Calculations on a (0001)-oriented surface of gallium molybdenum nitride Ga3Mo6N4 [P-6m2, no. 187] with the study of adsorption in HSE06+D4 (starting from r2SCAN's structures) yield an E_ads of CO (HSE06+D4) of -0.81 eV.